Relaxed structures from a DFT study of these cases:
- tricarbonyl(cycloheptatriene)molybdenum adsorbed on amorphous HfO2 with 6.7 OH per nm²
- the reaction O-H* + Mo(cht)(CO)3 → O-Mo(CO)3(cht·H)* (Mo(cht)(CO)3 = tricarbonyl(cycloheptatriene)molybdenum) on amorphous HfO2 with 6.7 OH per nm²
- the reaction Mo(cht)(CO)3 → Mo(cht)(CO)2* + CO (Mo(cht)(CO)3 = tricarbonyl(cycloheptatriene)molybdenum) on amorphous HfO2 with 6.7 OH per nm²

They can include metastable forms and reference structures, such as a clean host or a free molecule. Learned potentials proposed many of the starting structures, and made any amorphous part.

A slab (C10H22Hf28MoO66), relaxed in r2SCAN+rVV10 with the first 49 atoms held:
127
Lattice="11.0452 0 0 -0.3012 10.8186 0 0 0 35" pbc="T T F"
H 3.936 6.808 6
O 4.146 7.474 6.655
H 0.503 1.544 7.021
H 2.618 3.776 7.006
O 1.034 0.885 7.479
O 1.971 3.436 7.627
H 6.892 8.544 7.691
O 1.544 9.102 7.87
O 9.528 8.735 8.066
Hf 3.057 7.979 8.209
H 4.377 10.627 8.22
O 2.018 6.307 8.3
O 4.565 9.685 8.312
O 6.901 8.256 8.61
Hf -0.088 9.996 8.558
O 10.165 4.413 8.75
Hf 2.333 1.742 8.914
O 4.261 1.958 8.916
Hf 1.026 4.792 8.981
H 6.879 6.044 8.958
O 9.872 0.572 9.287
O 6.962 5.309 9.578
O 7.57 2.533 9.751
Hf 8.725 8.243 9.782
O 1.72 0.124 9.932
Hf 5.617 9.168 10.042
O 1.548 3.061 10.13
Hf 8.717 4.309 10.109
O 3.958 7.954 10.117
Hf 5.618 2.347 10.356
O 9.403 6.454 10.39
O 10.53 9.066 10.431
O 5.564 0.263 10.567
Hf 8.797 1.012 10.78
O 7.66 9.826 10.836
O 0.983 5.385 10.872
O 5.046 4.194 10.951
O 6.887 7.56 10.973
O 9.74 2.813 11.216
Hf 6.206 5.764 11.69
O 1.466 8.172 11.661
Hf 0.732 10.249 11.7
Hf -0.152 6.857 11.828
Hf 0.517 3.438 11.92
O 7.726 4.499 11.956
O 4.279 2.08 12.061
O 6.846 1.814 12.203
Hf 3.387 7.977 12.179
O 5.192 9.052 12.168
O 9.974 0.157 12.247
O 0.989 1.481 12.347
O 4.172 6.112 12.328
O 2.794 10.164 12.546
Hf 5.179 0.308 12.639
O 10.3 5.037 12.597
Hf 4.021 4.005 12.76
O 9.401 8.089 12.788
Hf 7.376 8.706 12.755
O 2.086 3.866 13.169
O 6.732 6.889 13.474
O 6.688 10.458 13.522
Hf 7.475 3.122 13.614
O 5.763 4.241 13.61
O 0.451 9.9 13.726
O 0.389 6.871 13.919
Hf 10.787 1.062 13.982
O 8.854 1.709 14.207
O -0.078 3.151 14.239
O 3.016 8.104 14.245
O 4.393 0.194 14.505
Hf 10.223 5.147 14.583
Hf 10.153 8.584 14.736
Hf 2.253 10.071 14.74
O 8.278 4.696 14.806
O 7.951 8.764 14.848
H 5.79 4.868 14.928
O 3.2 5.192 15.023
O 1.553 1.22 15.101
O 6.54 1.86 15.074
Hf 7.93 0.152 15.186
Hf 1.857 3.328 15.173
O 3.885 2.854 15.348
Hf 7.42 6.69 15.38
Hf 1.929 6.794 15.384
O 9.649 10.513 15.395
O 9.46 6.834 15.625
O 0.747 5.05 15.819
O 5.878 5.306 15.849
O 0.987 8.614 15.868
Hf 4.933 1.301 16.088
O 3.144 10.614 16.688
O 6.166 10.617 16.659
Hf 4.189 4.652 16.808
H 6.054 9.674 16.887
O 6.646 7.636 16.972
O 8.544 1.631 17.064
H 0.688 0.368 17.211
O 2.973 6.454 17.168
O 2.335 3.597 17.271
H 2.602 10.552 17.479
O 5.051 2.776 17.63
H 6.064 7.119 17.55
H 1.674 4.188 17.656
H 10.195 9.271 17.797
H 3.168 6.89 18.001
C 9.164 1.678 18.05
C 0.623 0.153 18.274
H 5.626 2.815 18.396
O 4.907 5.508 18.503
H 2.038 1.68 18.664
C 10.667 9.699 18.678
H 0.337 8.953 19.044
C 1.396 0.929 19.119
O 0.031 4.616 19.127
H 5.596 5.147 19.063
C 10.795 3.507 19.301
H 8.619 9.605 19.54
Mo 10.268 1.645 19.641
C 9.614 10 19.711
C 1.301 0.977 20.554
C 8.788 2.44 20.677
C 9.881 10.513 20.963
H 2.023 1.614 21.052
O 7.91 2.947 21.231
C 0.305 0.427 21.371
H 9.095 10.452 21.708
H 0.355 0.691 22.421

A slab (C10H22Hf28MoO66), relaxed in r2SCAN+rVV10 with the first 49 atoms held:
127
Lattice="11.0452 0 0 -0.3012 10.8186 0 0 0 35" pbc="T T F"
H 3.936 6.808 6
O 4.146 7.474 6.655
H 0.503 1.544 7.021
H 2.618 3.776 7.006
O 1.034 0.885 7.479
O 1.971 3.436 7.627
H 6.892 8.544 7.691
O 1.544 9.102 7.87
O 9.528 8.735 8.066
Hf 3.057 7.979 8.209
H 4.377 10.627 8.22
O 2.018 6.307 8.3
O 4.565 9.685 8.312
O 6.901 8.256 8.61
Hf -0.088 9.996 8.558
O 10.165 4.413 8.75
Hf 2.333 1.742 8.914
O 4.261 1.958 8.916
Hf 1.026 4.792 8.981
H 6.879 6.044 8.958
O 9.872 0.572 9.287
O 6.962 5.309 9.578
O 7.57 2.533 9.751
Hf 8.725 8.243 9.782
O 1.72 0.124 9.932
Hf 5.617 9.168 10.042
O 1.548 3.061 10.13
Hf 8.717 4.309 10.109
O 3.958 7.954 10.117
Hf 5.618 2.347 10.356
O 9.403 6.454 10.39
O 10.53 9.066 10.431
O 5.564 0.263 10.567
Hf 8.797 1.012 10.78
O 7.66 9.826 10.836
O 0.983 5.385 10.872
O 5.046 4.194 10.951
O 6.887 7.56 10.973
O 9.74 2.813 11.216
Hf 6.206 5.764 11.69
O 1.466 8.172 11.661
Hf 0.732 10.249 11.7
Hf -0.152 6.857 11.828
Hf 0.517 3.438 11.92
O 7.726 4.499 11.956
O 4.279 2.08 12.061
O 6.846 1.814 12.203
Hf 3.387 7.977 12.179
O 5.192 9.052 12.168
O 9.962 0.162 12.261
O 0.988 1.474 12.342
O 4.171 6.113 12.324
Hf 5.15 0.302 12.634
O 10.31 5.04 12.616
O 2.8 10.175 12.551
Hf 7.379 8.699 12.744
Hf 4.025 4.011 12.757
O 9.405 8.089 12.784
O 2.095 3.865 13.157
O 6.713 6.898 13.465
O 6.685 10.459 13.494
Hf 7.478 3.131 13.609
O 5.762 4.23 13.616
O 0.458 9.902 13.73
O 0.386 6.876 13.927
Hf 10.798 1.065 13.988
O 8.867 1.729 14.25
O -0.053 3.15 14.218
O 3.028 8.11 14.239
O 4.425 0.18 14.529
Hf 10.219 5.129 14.609
O 8.246 4.752 14.72
Hf 10.165 8.574 14.737
O 7.954 8.763 14.83
Hf 2.26 10.078 14.757
H 5.795 4.866 14.936
O 3.223 5.183 15.014
Hf 7.921 0.136 15.135
O 1.567 1.217 15.1
O 6.582 1.865 15.118
Hf 1.876 3.338 15.163
O 3.899 2.841 15.349
Hf 7.421 6.693 15.368
Hf 1.947 6.794 15.377
O 9.639 10.517 15.395
O 9.462 6.832 15.632
O 0.788 5.065 15.802
O 5.886 5.306 15.854
O 1.002 8.619 15.866
Hf 4.95 1.316 16.111
O 3.162 10.629 16.71
O 6.274 10.679 16.717
O 9.619 3.57 16.811
Hf 4.205 4.647 16.82
O 6.664 7.643 16.971
H 6.174 9.742 16.978
O 2.988 6.453 17.163
H 0.915 0.777 17.344
O 2.339 3.586 17.267
H 2.633 10.566 17.51
O 5.059 2.783 17.639
H 1.673 4.175 17.643
H 6.095 7.128 17.562
H 9.835 10.14 17.567
C 9.808 2.893 17.734
H 3.183 6.897 17.991
C 0.643 0.534 18.37
H 5.664 2.823 18.388
O 4.918 5.498 18.51
C 10.205 10.549 18.498
H 2.125 1.841 19.091
H 5.577 5.084 19.072
C 1.359 1.132 19.389
Mo 10.058 1.89 19.392
H 8.467 9.832 19.455
C 9.392 10.373 19.624
C 8.214 2.466 19.687
O 7.121 2.859 19.771
C 10.724 3.57 20.193
O 0.11 4.523 20.675
C 1.323 0.666 20.826
C 9.869 0.116 20.932
H 1.37 10.448 20.911
C 10.974 0.806 21.392
H 2.002 1.283 21.413
H 8.991 0.094 21.568
H 10.874 1.297 22.352

A slab (C10H22Hf28MoO66), relaxed in r2SCAN+rVV10 with the first 49 atoms held:
127
Lattice="11.0452 0 0 -0.3012 10.8186 0 0 0 35" pbc="T T F"
H 3.936 6.808 6
O 4.146 7.474 6.655
H 0.503 1.544 7.021
H 2.618 3.776 7.006
O 1.034 0.885 7.479
O 1.971 3.436 7.627
H 6.892 8.544 7.691
O 1.544 9.102 7.87
O 9.528 8.735 8.066
Hf 3.057 7.979 8.209
H 4.377 10.627 8.22
O 2.018 6.307 8.3
O 4.565 9.685 8.312
O 6.901 8.256 8.61
Hf -0.088 9.996 8.558
O 10.165 4.413 8.75
Hf 2.333 1.742 8.914
O 4.261 1.958 8.916
Hf 1.026 4.792 8.981
H 6.879 6.044 8.958
O 9.872 0.572 9.287
O 6.962 5.309 9.578
O 7.57 2.533 9.751
Hf 8.725 8.243 9.782
O 1.72 0.124 9.932
Hf 5.617 9.168 10.042
O 1.548 3.061 10.13
Hf 8.717 4.309 10.109
O 3.958 7.954 10.117
Hf 5.618 2.347 10.356
O 9.403 6.454 10.39
O 10.53 9.066 10.431
O 5.564 0.263 10.567
Hf 8.797 1.012 10.78
O 7.66 9.826 10.836
O 0.983 5.385 10.872
O 5.046 4.194 10.951
O 6.887 7.56 10.973
O 9.74 2.813 11.216
Hf 6.206 5.764 11.69
O 1.466 8.172 11.661
Hf 0.732 10.249 11.7
Hf -0.152 6.857 11.828
Hf 0.517 3.438 11.92
O 7.726 4.499 11.956
O 4.279 2.08 12.061
O 6.846 1.814 12.203
Hf 3.387 7.977 12.179
O 5.192 9.052 12.168
O 9.959 0.163 12.262
O 0.984 1.475 12.334
O 4.175 6.115 12.333
Hf 5.154 0.301 12.634
O 10.29 5.047 12.592
O 2.798 10.181 12.55
Hf 7.378 8.697 12.745
Hf 4.029 3.997 12.779
O 9.401 8.094 12.785
O 2.091 3.891 13.161
O 6.737 6.886 13.468
O 6.693 10.461 13.491
Hf 7.488 3.131 13.603
O 5.783 4.253 13.607
O 0.453 9.902 13.725
O 0.387 6.876 13.918
Hf 10.789 1.066 13.986
O -0.066 3.16 14.174
O 3.011 8.113 14.243
O 8.861 1.725 14.251
O 4.445 0.13 14.534
Hf 10.228 5.146 14.579
Hf 10.154 8.591 14.728
O 8.283 4.705 14.804
O 7.938 8.76 14.844
Hf 2.252 10.092 14.753
H 5.796 4.879 14.914
O 3.207 5.219 15.026
Hf 7.911 0.142 15.141
O 1.576 1.218 15.057
O 6.57 1.875 15.089
O 3.89 2.859 15.224
Hf 1.848 3.321 15.157
Hf 7.428 6.688 15.376
Hf 1.927 6.801 15.376
O 9.63 10.511 15.385
O 9.468 6.842 15.624
O 0.754 5.047 15.809
O 5.878 5.326 15.834
O 0.986 8.631 15.866
Hf 4.918 1.362 16.064
O 3.093 10.737 16.718
O 6.22 10.703 16.695
Hf 4.192 4.699 16.806
O 10.474 2.428 16.941
H 6.086 9.768 16.939
O 6.687 7.625 16.997
O 2.39 3.557 17.231
O 2.948 6.473 17.178
H 2.748 0.112 17.404
H 8.861 8.993 17.528
O 5.074 2.845 17.569
H 6.105 7.096 17.568
H 1.697 4.068 17.665
H 0.102 9.647 17.736
C 10.207 1.715 17.818
H 3.148 6.935 17.996
H 5.758 2.874 18.248
O 4.933 5.579 18.476
C 9.191 9.304 18.513
C 10.585 9.598 18.666
H 5.599 5.151 19.018
H 7.163 9.295 19.056
Mo 9.712 0.691 19.416
C 8.191 1.914 19.434
O 7.316 2.682 19.405
C 8.159 9.478 19.441
C 0.188 9.912 19.844
H 1.219 10.238 19.766
C 10.758 2.008 20.447
C 8.25 9.979 20.781
O 0.338 2.741 21.08
C 10.729 9.538 21.217
H 7.313 10.306 21.219
H 10.636 8.45 21.315
C 9.408 10.216 21.494
H 0.408 9.867 21.961
H 9.301 10.738 22.437

A slab (C10H22Hf28MoO66), relaxed in r2SCAN+rVV10 with the first 49 atoms held:
127
Lattice="11.0452 0 0 -0.3012 10.8186 0 0 0 35" pbc="T T F"
H 3.936 6.808 6
O 4.146 7.474 6.655
H 0.503 1.544 7.021
H 2.618 3.776 7.006
O 1.034 0.885 7.479
O 1.971 3.436 7.627
H 6.892 8.544 7.691
O 1.544 9.102 7.87
O 9.528 8.735 8.066
Hf 3.057 7.979 8.209
H 4.377 10.627 8.22
O 2.018 6.307 8.3
O 4.565 9.685 8.312
O 6.901 8.256 8.61
Hf -0.088 9.996 8.558
O 10.165 4.413 8.75
Hf 2.333 1.742 8.914
O 4.261 1.958 8.916
Hf 1.026 4.792 8.981
H 6.879 6.044 8.958
O 9.872 0.572 9.287
O 6.962 5.309 9.578
O 7.57 2.533 9.751
Hf 8.725 8.243 9.782
O 1.72 0.124 9.932
Hf 5.617 9.168 10.042
O 1.548 3.061 10.13
Hf 8.717 4.309 10.109
O 3.958 7.954 10.117
Hf 5.618 2.347 10.356
O 9.403 6.454 10.39
O 10.53 9.066 10.431
O 5.564 0.263 10.567
Hf 8.797 1.012 10.78
O 7.66 9.826 10.836
O 0.983 5.385 10.872
O 5.046 4.194 10.951
O 6.887 7.56 10.973
O 9.74 2.813 11.216
Hf 6.206 5.764 11.69
O 1.466 8.172 11.661
Hf 0.732 10.249 11.7
Hf -0.152 6.857 11.828
Hf 0.517 3.438 11.92
O 7.726 4.499 11.956
O 4.279 2.08 12.061
O 6.846 1.814 12.203
Hf 3.387 7.977 12.179
O 5.192 9.052 12.168
O 9.966 0.179 12.245
O 0.995 1.487 12.344
O 4.174 6.117 12.345
O 2.792 10.168 12.528
Hf 5.182 0.299 12.636
O 10.278 5.042 12.571
Hf 4.03 3.975 12.791
O 9.39 8.107 12.814
Hf 7.362 8.686 12.78
O 2.074 3.956 13.162
O 6.762 6.866 13.468
Hf 7.468 3.125 13.611
O 5.787 4.282 13.607
O 6.693 10.447 13.566
O 0.451 9.904 13.717
O 0.41 6.857 13.89
Hf 10.757 1.065 13.97
O -0.088 3.159 14.181
O 8.835 1.73 14.313
O 3.005 8.142 14.258
O 4.363 0.222 14.479
Hf 10.242 5.138 14.548
Hf 10.152 8.603 14.742
Hf 2.236 10.107 14.734
O 8.29 4.711 14.815
H 5.723 5.003 14.868
O 7.884 8.7 14.95
O 1.523 1.248 15.076
O 6.538 1.896 15.1
O 3.867 2.914 15.075
Hf 1.845 3.325 15.128
O 3.195 5.292 15.064
Hf 7.886 0.151 15.258
O 9.607 10.492 15.29
Hf 7.514 6.634 15.396
Hf 1.895 6.831 15.358
O 9.535 6.82 15.592
O 0.739 5.03 15.813
O 5.814 5.445 15.792
O 0.953 8.633 15.868
Hf 4.841 1.419 16.021
O 5.93 10.7 16.564
O 3.056 10.747 16.676
Hf 4.162 4.807 16.807
H 5.734 9.902 17.064
O 2.407 3.581 17.202
O 2.866 6.531 17.224
O 7.233 7.021 17.388
H 2.442 10.816 17.413
O 5.037 2.939 17.491
O 8.655 0.197 17.591
H 1.7 4.089 17.619
H 10.416 5.389 17.703
H 6.507 6.485 17.768
H 10.687 7.794 17.921
H 2.922 7.129 17.972
C 8.188 9.971 18.135
H 5.557 3.028 18.293
O 5.059 5.525 18.483
C 9.874 5.871 18.511
C 10.2 7.268 18.738
H 8.659 4.18 18.8
H 4.744 6.237 19.043
C 8.885 5.189 19.129
Mo 7.932 8.365 19.096
C 6.034 8.777 19.2
O 4.891 9.002 19.259
C 10.191 7.869 19.979
H 6.963 5.433 20.107
C 7.991 5.784 20.107
H 10.662 8.837 20.099
C 8.167 9.528 20.637
C 8.385 6.666 21.063
C 9.828 7.074 21.208
H 10.465 6.181 21.281
O 8.271 10.249 21.538
H 7.665 7.014 21.795
H 9.964 7.675 22.106

A slab (C10H22Hf28MoO66), relaxed in r2SCAN+rVV10 with the first 49 atoms held:
127
Lattice="11.0452 0 0 -0.3012 10.8186 0 0 0 35" pbc="T T F"
H 3.936 6.808 6
O 4.146 7.474 6.655
H 0.503 1.544 7.021
H 2.618 3.776 7.006
O 1.034 0.885 7.479
O 1.971 3.436 7.627
H 6.892 8.544 7.691
O 1.544 9.102 7.87
O 9.528 8.735 8.066
Hf 3.057 7.979 8.209
H 4.377 10.627 8.22
O 2.018 6.307 8.3
O 4.565 9.685 8.312
O 6.901 8.256 8.61
Hf -0.088 9.996 8.558
O 10.165 4.413 8.75
Hf 2.333 1.742 8.914
O 4.261 1.958 8.916
Hf 1.026 4.792 8.981
H 6.879 6.044 8.958
O 9.872 0.572 9.287
O 6.962 5.309 9.578
O 7.57 2.533 9.751
Hf 8.725 8.243 9.782
O 1.72 0.124 9.932
Hf 5.617 9.168 10.042
O 1.548 3.061 10.13
Hf 8.717 4.309 10.109
O 3.958 7.954 10.117
Hf 5.618 2.347 10.356
O 9.403 6.454 10.39
O 10.53 9.066 10.431
O 5.564 0.263 10.567
Hf 8.797 1.012 10.78
O 7.66 9.826 10.836
O 0.983 5.385 10.872
O 5.046 4.194 10.951
O 6.887 7.56 10.973
O 9.74 2.813 11.216
Hf 6.206 5.764 11.69
O 1.466 8.172 11.661
Hf 0.732 10.249 11.7
Hf -0.152 6.857 11.828
Hf 0.517 3.438 11.92
O 7.726 4.499 11.956
O 4.279 2.08 12.061
O 6.846 1.814 12.203
Hf 3.387 7.977 12.179
O 5.192 9.052 12.168
O 9.982 0.155 12.242
O 4.171 6.112 12.327
O 0.992 1.482 12.35
O 2.795 10.163 12.548
Hf 5.182 0.309 12.639
O 10.301 5.035 12.599
Hf 4.02 4.006 12.756
O 9.403 8.087 12.79
Hf 7.377 8.705 12.756
O 2.085 3.864 13.173
O 6.731 6.889 13.474
O 6.688 10.456 13.521
Hf 7.475 3.124 13.612
O 5.759 4.242 13.609
O 0.453 9.899 13.728
O 0.39 6.869 13.922
Hf 10.793 1.062 13.983
O 8.856 1.705 14.181
O -0.077 3.151 14.247
O 3.014 8.102 14.247
O 4.393 0.203 14.503
Hf 10.223 5.147 14.585
Hf 10.155 8.584 14.741
Hf 2.258 10.074 14.738
O 8.277 4.698 14.804
O 7.953 8.765 14.848
H 5.785 4.87 14.928
O 3.195 5.188 15.029
O 1.558 1.218 15.108
O 6.539 1.861 15.064
Hf 7.936 0.159 15.18
Hf 1.857 3.33 15.179
O 3.885 2.854 15.368
Hf 7.42 6.689 15.381
Hf 1.929 6.795 15.388
O 9.652 10.516 15.4
O 9.46 6.833 15.627
O 0.742 5.051 15.83
O 5.874 5.307 15.849
O 0.981 8.611 15.874
Hf 4.941 1.299 16.092
O 3.168 10.592 16.682
O 6.188 10.633 16.668
Hf 4.192 4.646 16.814
H 6.079 9.693 16.908
O 8.57 1.731 16.98
O 6.656 7.63 16.979
O 2.978 6.453 17.172
H 0.638 0.039 17.279
O 2.329 3.602 17.28
H 2.638 10.514 17.48
O 5.051 2.767 17.64
H 6.072 7.115 17.556
H 1.668 4.193 17.664
C 9.249 1.589 17.922
H 3.174 6.895 18.001
H 9.978 9.256 18.3
H 2.02 1.641 18.384
H 5.612 2.779 18.418
C 0.399 10.811 18.363
O 4.91 5.499 18.51
C 1.52 0.903 19.006
C 10.51 9.914 18.979
H 5.595 5.115 19.06
O 0.069 4.314 19.525
Mo 10.224 1.309 19.552
C 10.75 3.221 19.556
C 8.45 1.748 20.301
C 10.086 9.891 20.315
C 1.979 0.77 20.44
H 9.266 9.219 20.538
O 7.37 2.035 20.601
H 2.239 10.657 20.586
H 2.659 1.591 20.663
C 0.801 0.836 21.379
C 10.502 10.754 21.386
H 0.871 1.509 22.225
H 9.843 10.762 22.248

A slab (H14Hf28O63), relaxed in r2SCAN+rVV10 with the first 49 atoms held:
105
Lattice="11.0452 0 0 -0.3012 10.8186 0 0 0 35" pbc="T T F"
H 3.936 6.808 6
O 4.147 7.473 6.655
H 0.503 1.544 7.021
H 2.618 3.776 7.005
O 1.034 0.885 7.479
O 1.971 3.436 7.627
H 6.892 8.544 7.691
O 1.544 9.102 7.869
O 9.528 8.735 8.066
Hf 3.057 7.979 8.209
H 4.377 10.627 8.22
O 2.018 6.307 8.3
O 4.565 9.685 8.311
O 6.901 8.257 8.61
Hf -0.088 9.996 8.559
O 10.165 4.413 8.75
Hf 2.333 1.742 8.914
O 4.261 1.958 8.916
Hf 1.026 4.792 8.981
H 6.879 6.044 8.958
O 9.872 0.572 9.287
O 6.962 5.309 9.578
O 7.571 2.533 9.751
Hf 8.725 8.243 9.782
O 1.72 0.124 9.932
Hf 5.617 9.168 10.042
O 1.548 3.061 10.13
Hf 8.717 4.309 10.109
O 3.958 7.954 10.117
Hf 5.618 2.347 10.356
O 9.403 6.454 10.389
O 10.53 9.066 10.431
O 5.564 0.263 10.567
Hf 8.797 1.012 10.78
O 7.66 9.826 10.836
O 0.983 5.385 10.872
O 5.046 4.194 10.951
O 6.887 7.56 10.973
O 9.74 2.813 11.216
Hf 6.206 5.764 11.69
O 1.466 8.172 11.661
Hf 0.733 10.249 11.7
Hf -0.152 6.857 11.828
Hf 0.517 3.438 11.92
O 7.726 4.499 11.956
O 4.279 2.079 12.061
O 6.846 1.814 12.203
Hf 3.387 7.977 12.179
O 5.192 9.052 12.168
O 9.97 0.161 12.257
O 0.989 1.48 12.345
O 4.176 6.121 12.336
Hf 5.146 0.301 12.649
O 10.293 5.045 12.594
O 2.797 10.185 12.552
Hf 4.029 3.983 12.8
O 9.413 8.099 12.828
Hf 7.386 8.686 12.75
O 2.073 3.914 13.13
O 6.772 6.875 13.452
O 6.706 10.452 13.49
Hf 7.487 3.132 13.591
O 5.805 4.298 13.582
O 0.465 9.911 13.739
O 0.425 6.865 13.916
Hf 10.787 1.056 13.982
O -0.076 3.156 14.21
O 8.868 1.731 14.251
O 3.033 8.129 14.257
O 4.447 0.169 14.535
Hf 10.261 5.161 14.577
O 8.3 4.732 14.81
H 5.748 5.034 14.794
Hf 10.187 8.61 14.77
Hf 2.29 10.122 14.761
O 7.896 8.73 14.907
O 3.196 5.218 14.966
Hf 7.891 0.158 15.139
O 1.562 1.23 15.074
O 6.581 1.898 15.065
O 3.897 2.893 15.06
Hf 1.854 3.315 15.11
Hf 7.496 6.652 15.357
Hf 1.953 6.81 15.377
O 9.606 10.515 15.385
O 9.522 6.843 15.632
O 5.82 5.474 15.729
O 0.766 5.046 15.823
O 1.002 8.62 15.878
Hf 4.938 1.47 16.125
Hf 4.225 4.603 16.679
O 3.138 10.776 16.719
O 6.232 10.804 16.735
H 5.989 9.936 17.077
O 2.373 3.569 17.177
O 3.036 6.409 17.184
O 6.984 7.165 17.301
H 2.822 0.068 17.448
O 5.054 2.946 17.432
H 1.693 4.171 17.501
H 7.607 7.669 17.829
H 6.016 6.205 18.044
H 3.13 6.915 17.993
O 5.342 5.515 18.398
H 5.854 4.754 18.705

A slab (C10H22Hf28MoO66), relaxed in r2SCAN+rVV10 with the first 49 atoms held:
127
Lattice="11.0452 0 0 -0.3012 10.8186 0 0 0 35" pbc="T T F"
H 3.936 6.808 6
O 4.146 7.474 6.655
H 0.503 1.544 7.021
H 2.618 3.776 7.005
O 1.034 0.885 7.479
O 1.971 3.436 7.627
H 6.892 8.544 7.691
O 1.544 9.102 7.87
O 9.528 8.735 8.066
Hf 3.057 7.979 8.209
H 4.377 10.627 8.22
O 2.018 6.307 8.3
O 4.565 9.685 8.312
O 6.901 8.256 8.61
Hf -0.088 9.996 8.558
O 10.165 4.413 8.75
Hf 2.333 1.742 8.914
O 4.261 1.958 8.916
Hf 1.026 4.792 8.981
H 6.879 6.044 8.958
O 9.872 0.572 9.287
O 6.962 5.309 9.578
O 7.57 2.533 9.751
Hf 8.725 8.243 9.782
O 1.72 0.124 9.932
Hf 5.617 9.168 10.042
O 1.548 3.061 10.13
Hf 8.717 4.309 10.109
O 3.958 7.954 10.117
Hf 5.618 2.347 10.356
O 9.403 6.454 10.39
O 10.53 9.066 10.431
O 5.564 0.263 10.567
Hf 8.797 1.012 10.78
O 7.66 9.826 10.836
O 0.983 5.385 10.872
O 5.046 4.194 10.951
O 6.887 7.56 10.973
O 9.74 2.813 11.216
Hf 6.206 5.764 11.69
O 1.466 8.172 11.661
Hf 0.732 10.249 11.7
Hf -0.152 6.857 11.828
Hf 0.517 3.438 11.92
O 7.726 4.499 11.956
O 4.279 2.08 12.061
O 6.846 1.814 12.203
Hf 3.387 7.977 12.179
O 5.192 9.052 12.168
O 9.978 0.159 12.249
O 0.991 1.482 12.345
O 4.171 6.118 12.329
Hf 5.155 0.3 12.642
O 10.297 5.043 12.6
O 2.798 10.183 12.555
Hf 4.024 3.991 12.78
O 9.412 8.097 12.82
Hf 7.383 8.687 12.757
O 2.075 3.901 13.144
O 6.759 6.882 13.457
O 6.7 10.452 13.507
Hf 7.487 3.138 13.591
O 5.792 4.284 13.571
O 0.462 9.908 13.735
O 0.419 6.864 13.918
Hf 10.79 1.06 13.982
O 8.86 1.722 14.213
O -0.074 3.154 14.219
O 3.029 8.121 14.253
O 4.446 0.154 14.535
Hf 10.253 5.15 14.586
O 8.29 4.735 14.795
H 5.737 5.033 14.782
Hf 10.178 8.604 14.764
Hf 2.273 10.102 14.758
O 7.915 8.737 14.896
O 3.198 5.219 14.978
Hf 7.91 0.168 15.148
O 1.571 1.229 15.073
O 6.571 1.9 15.074
O 3.903 2.886 15.126
Hf 1.856 3.318 15.127
Hf 7.492 6.659 15.376
Hf 1.945 6.808 15.38
O 9.616 10.521 15.38
O 9.521 6.838 15.631
O 5.818 5.457 15.716
O 0.769 5.045 15.827
O 1.006 8.625 15.871
Hf 4.923 1.416 16.087
Hf 4.228 4.642 16.705
O 3.126 10.746 16.718
O 6.236 10.808 16.736
O 8.839 2.778 17.142
H 6.062 9.95 17.141
O 2.382 3.578 17.204
O 3.027 6.418 17.187
O 6.992 7.21 17.278
H 2.796 0.032 17.436
O 5.044 2.87 17.513
H 1.691 4.17 17.528
C 7.917 3.127 17.757
H 7.659 7.642 17.819
H 3.189 6.925 17.985
H 5.902 6.081 18.126
O 5.323 5.315 18.352
Mo 6.444 3.527 18.954
C 7.232 1.815 19.501
H 3.107 3.505 19.549
C 7.895 4.737 19.481
O 8.762 5.459 19.725
O 7.749 0.817 19.774
H 4.436 1.635 20.124
C 3.853 3.642 20.326
C 4.622 2.573 20.637
H 2.928 5.488 20.892
C 3.854 4.929 20.991
C 6.675 3.717 21.311
H 6.923 5.866 21.515
C 5.667 2.635 21.712
H 7.681 3.481 21.653
C 4.852 5.522 21.666
H 6.155 1.668 21.823
C 6.258 5.068 21.866
H 4.639 6.498 22.094
H 5.201 2.892 22.675
H 6.431 5.042 22.955
